zinc blende cadmium(II) sulfide by PBE+D3 => bulk modulus 60 GPa; vs observed: CdS (greenockite, P63mc): bulk modulus = 62.7 GPa (single crystal, 298 K, adiabatic)